Calculations on Zr3Sc2Ge3B (P6_3/mcm) with DFT (r2SCAN) (remark: the magnetic order is undecided) yield a total magnetic moment per atom of 0.0 μB/atom.
Calculations on TlCdF3 (Pm-3m) with hybrid DFT (HSE06) yield a total magnetic moment per atom of 0.0 μB/atom.
With r2SCANh, we obtain for KLa2NbO6 (P21/c) a formation energy of -3.2 eV atom⁻¹.
Calculations on GaTlCs2F6 (Fm-3m) with hybrid DFT (HSE06) yield a calculated smallest direct gap of 6.61 eV.
Calculations on VH2 (I4/mmm) with DFT (r2SCAN) yield a maximum on-site magnetic moment of 1.31 μ_B, a magnetic polarization J of 0.00 T, an abs((N_↑ − N_↓)/(N_↑ + N_↓)) at E_F of 0.0 % and an energy of the lowest non-ferromagnetic order relative to the ferromagnetic state of -139 meV per magnetic atom.
Calculations on Sr4SiI3Br (C2/m) with r2SCAN+rVV10 yield a total magnetic moment per atom of 0.0 μB/atom.
Calculations on HfHgLi2F8 (I-4) with hybrid DFT (HSE06) yield a calculated smallest direct gap of 6.30 eV.
Calculations on MoNiF6 (R-3) with r2SCAN+U yield a total magnetic moment per atom of 0.0 μB/atom.